Computed values

[PET-OMat-S (machine-learned potential)] AuCu7 in Fm-3m: formation energy = 0.00 eV per atom
[optB88-vdW] W2Cr3Mo in #38 (remark: doubtful: it includes the strain energy of another functional's geometry): formation energy = 0.08 eV per atom
[LDA] Ac4N2O2BrCl in #21: formation energy = -2.57 eV per atom
[SevenNet-0 (machine-learned potential)] Ca4PSbO in #107: formation energy = -1.65 eV per atom
[r²SCAN] RbAu3Se2 in #164: formation energy = -0.51 eV per atom
[PBEsol] Ag2Te3Mo3O16 in #5: formation energy = -1.39 eV per atom
[HSE06] Ru5RhAl6 in #123 (remark: doubtful: it includes the strain energy of another functional's geometry): formation energy = -0.93 eV per atom
[rVV10] ZrCo3Al2 in #123 (remark: doubtful: it includes the strain energy of another functional's geometry): formation energy = -0.46 eV per atom